crystal, symmetry, case, method, remark, result
bare NiAl (110) substrate, -, "reacted PCl3 (split into P (on Al and Ni) and 3 × Cl (on Al and Ni)), adsorbed at a surface density of 1.08 × 10¹⁴ per cm²", r2SCAN on r2SCAN+rVV10 geometries, other products may be lower, Φ (with adsorbate) 5.02 eV
gas-phase dissociative ionization e⁻ + GaMe2(NEtMe) → GaMe2 + NEtMe⁺ (rearranged) + 2 e⁻, -, -, PBE0-D3(BJ)//ωB97X-D3(BJ), not checked against measurements, minimum energy thermochemically required for the reaction at 0 K 8.51 eV
rutile TiO2 with 1 Ba_Ti and 2 H_i per 16-f.u. cell, -, "most stable of the configurations considered, sp. gr. P1, a ≤ b (ideal rutile axes), single domain at 0 K, cell fixed at its stress-free shape and volume", DFT-LDA, "the same calculation in r2SCAN+rVV10 missed its lab check; the rutile cell is partly reconstructed; the rutile cell can't hold a distortion that may lower it; the cell is polar, so this may be a frozen ferroelectric's response; undoped rutile TiO2 comes out much too soft", average static permittivity ⟨εs⟩ 126; εs along a 129; static κ along the b axis 129; εc(0) 121
a-Al2O3/a-SiO2 interface with a nearby oxygen vacancy, -, "z = 4.4 Å into a-Al2O3 (z = 0 at interface 1), bonding neighbors: 3 Al", HISS, one site in one model; the same calculation in HSE06 missed its lab check, effective U for charge state -1 -0.21 eV
surface reaction CoH(PF3)4(ads) + H(ads) → Co(PF3)4(ads) + H2(ads) on Co/Si-terminated CoSi(100), -, -, rev-vdW-DF2, this method missed its lab check, "ETS − EIS, with the reactants adsorbed separately as the initial state 0.33 eV"
a free-standing (100) film of 6 cation layers cut from θ (C2/m) Al2O3, -, "indexed on a 11.8 × 2.9 × 5.6 Å cell, 2×1 cell, with 5 H2O taken up on each face per 33 Å² cell", one-shot HSE06 on r2SCAN+rVV10 orbitals and geometries, this method missed its lab check; some molecules are loosely bound and turn easily; sensitive to the arrangement of H; the k-mesh can miss a band edge, ionisation energy I from bulk Ev at the face with higher E_vac 5.62 eV; E_vac − E_VBM(bulk) on the side with the lower vacuum level 5.59 eV
diamond-cubic Ge (Fd-3m) with 3.12% of its atoms replaced by Te (1.4×10²¹ cm⁻³), -, "neutral dopants on a regular lattice, r2SCAN cell of the dopant-free crystal, SOC off, L valley used for the CBM", TASK on r2SCAN geometries, the same calculation in HSE06 missed its lab check, "Burstein–Moss shift of the undoped host at the same electron concentration in the rigid-band approximation 0.897 eV; m*_opt (undoped host, rigid bands, same electron concentration) 0.237 m₀; bare plasma frequency ωp of the pristine host under rigid-band n-type doping to the same carrier density 3.99 eV"
MoNi4, I4/m, r2SCAN structure, r2SCAN + Boltzmann transport with a constant mean free path, not checked against measurements, "transverse orbital magnetoresistance Δρ/ρ at Bλ = 100 T nm (averaged over three axes) 1.1 %; transverse orbital magnetoresistance Δρ/ρ at Bλ = 1000 T nm (averaged over three axes) 33 %; orbital Δρ/ρ (B ∥ I, three-axis average, Bℓ = 100 T nm) 0.63 %; orbital Δρ/ρ (B ∥ I, three-axis average, Bℓ = 1000 T nm) 22 %"
Kr + Hf system (two neutral atoms in free space), -, "hafnium projectile, krypton target at rest, energies in the laboratory system, classical scattering by the repulsive branch of the lowest state identified", scalar-relativistic r2SCAN, not checked against measurements, nuclear stopping cross-section εn at an incident energy of 313 eV 695 eV Å²; nuclear stopping cross-section εn at an incident energy of 939 eV 1300 eV Å²; nuclear stopping cross-section εn at an incident energy of 3130 eV 2400 eV Å²; nuclear stopping cross-section εn at an incident energy of 9390 eV 4010 eV Å²
unsupported (111) nanosheet comprising 5 cationic layers of orthorhombic Pca21-HfO2, -, "polar axis [001], NH3-covered surfaces (1 NH3/45 Å² each)", one-shot HSE06 on r2SCAN+rVV10 orbitals and geometries, not checked against measurements; sensitive to the arrangement of H, "ionization potential change ΔI compared with the bare slab (bulk valence band top to vacuum level, both faces averaged) -1.33 eV"
wet-etch step in which HBr in water breaks the Ga-O bond of the Ga2O3 cluster model Ga(OH)2(H2O)-OGa(OH)2(H2O), -, "1 M pre-complexed etchant, +3 explicit H2O, new metal-ligand bond forms first", ωB97M-V/SMD//B3LYP-D4, "this method missed its lab check; includes the metal's uptake of water; the metal may hold too few waters; forms with a further bridge, which can be much lower, were left out", "E_elec(RC) rel. to isolated reactants -95.5 kJ mol⁻¹; Eel(TS1, Ga-Br formation) − Eel(separated reactants) -101.2 kJ mol⁻¹; Eel(intermediate) − Eel(separated reactants) with the bond intact and a new non-H2O ligand on the metal -117.4 kJ mol⁻¹; ΔE(TS2, Ga–O cleavage) relative to separated reactants -86.8 kJ mol⁻¹; relative electronic energy of the product complex (separated reactants set to zero) -106.9 kJ mol⁻¹"
NbN, No. 225, under [110] uniaxial tensile stress, RPBE, "the same calculation in r2SCAN missed its lab check; in r2SCAN the structure is unstable, or nearly so, even before it's strained; earlier instabilities weren't tested", "ideal tensile strength (ITS, first local maximum in true stress) 12.3 GPa"